DFT results

According to r2SCAN molecular dynamics, the recoil ejection of ZnBr from the surface of reconstructed amorphous InGaZnO₄ with OH, then OH replaced by Br at 6.9 per nm² (kick along the outward normal to the group ZnBr as a whole with ligands that it shared with its neighbours, which has 2 Zn-O, 1 Zn-Br, 1 Br-In and 1 Br-Zn bonds to the surface and whose Zn lies 1.66 Å below the highest atom, 1.16 nm² cell at 0 K) (remark: not checked against measurements; may be off, as the trajectory didn't conserve energy well; a learned potential made the glass) has a residual outward E_trans of escaped ZnBr₂ (est., E_recoil = 4.775 eV) of 0.39 eV.